| Compound | Symmetry | Case | Functional | Remark | Result |
|---|---|---|---|---|---|
| full-Heusler Co2FeAl | - | copper substitutional on iron (Cu_Fe), 25% Cu doping | GGA-PBEsol | - | density of states within about 0.4 eV of the Fermi level 0.633 states/eV per atom; spin polarisation near the Fermi level -19.23 %; net spin moment of the cell 14.89 μB; largest spin moment on one atom 2.688 μB |
| Ag6InAu | Pmm2 | - | GGA-PBEsol | - | density of states within about 0.4 eV of the Fermi level 0.278 states/eV per atom; energy of mixing from Ag3In and Ag3Au in the Pmmn structure -3.093 meV/atom |
| YAlC | Cmcm | germanium substitutional on aluminum (Ge_Al), site fraction 1/12 | LDA | - | density of states within about 0.4 eV of the Fermi level 0.205 states/eV per atom |
| Fe6PtNi5 | Cmmm | - | HSE | doubtful: the cells may be in different spin or electronic states, so their differences needn't come from the stated change | density of states within about 0.4 eV of the Fermi level 0.420 states/eV per atom; spin polarisation near the Fermi level -50.35 %; largest spin moment on one atom 3.345 μB |
| Sc2Fe3Ir | P63/mmc | manganese substitutional on iron (Mn_Fe), site fraction 1/18 | r²SCAN | doubtful | density of states within about 0.4 eV of the Fermi level 0.871 states/eV per atom; spin polarisation near the Fermi level -3.35 %; net spin moment of the cell 4.053 μB; largest spin moment on one atom 3.327 μB |
| Ga3BN2As2 | Cm | neutral As interstitial, 32-atom cell | vdW-DF-cx | - | density of states within about 0.4 eV of the Fermi level 0.121 states/eV per atom |
| Ti6N | P-31m | neutral Ti interstitial, 28-atom cell | SG4 | - | density of states within about 0.4 eV of the Fermi level 0.974 states/eV per atom |
| Hf2TiN2 | C2/m | C substituting for N (next to 5 Hf and 1 Ti), 1 in 12 | rev-vdW-DF2 | - | density of states within about 0.4 eV of the Fermi level 0.447 states/eV per atom |
| Mn3GeC | R-3m | aluminum substitutional on germanium (Al_Ge), site fraction 1/7 | r²SCAN | - | density of states within about 0.4 eV of the Fermi level 0.508 states/eV per atom; spin polarisation near the Fermi level -44.29 %; net spin moment of the cell 72.56 μB; largest spin moment on one atom 3.325 μB |
| MgScPdNi | F-43m | neutral palladium vacancy (V_Pd), cell size N_atoms = 32 | HSE | - | density of states within about 0.4 eV of the Fermi level 0.484 states/eV per atom |
| Co3NiGe8 | C2 | - | LDA | - | density of states within about 0.4 eV of the Fermi level 0.373 states/eV per atom |
| Ta15Ru | Pm-3m | neutral ruthenium on the tantalum site (Ru_Ta) (site 4 of 4), cell size N_atoms = 32 | HSE03 | - | density of states within about 0.4 eV of the Fermi level 0.949 states/eV per atom |
| BaZnSn | Cmcm | - | r²SCAN | - | density of states within about 0.4 eV of the Fermi level 0.283 states/eV per atom |
| Ca3Pd2Ga3Ge | P31m | neutral germanium on the gallium site (Ge_Ga), cell size N_atoms = 27 | rev-vdW-DF2 | - | density of states within about 0.4 eV of the Fermi level 0.394 states/eV per atom |
| TaNb5Mo6 | C2/m | hafnium substitutional on niobium (Hf_Nb) (site 3 of 3), site fraction 1/10 | r²SCAN | - | density of states within about 0.4 eV of the Fermi level 0.771 states/eV per atom |
| RhIn5 | Pmma | tin substitutional on indium (Sn_In) (site 1 of 4), site fraction 1/20 | rMS-RPBEl | - | density of states within about 0.4 eV of the Fermi level 0.341 states/eV per atom |